Calculated properties

We ran TASK on interstitial H near the interface of SiO2 on Si0.5Ge0.5(001) strained to Si (2.1 Å into the Si0.5Ge0.5 from interface 1, bonded to 2 Si at charge +1, bonded to 1 Si at charge -1) (remark: one site in one model; includes a wider rearrangement of the stack; its depth differs with its charge; the same calculation in HSE06 missed its lab check) and found that its U_eff (q = 0) is -0.28 eV.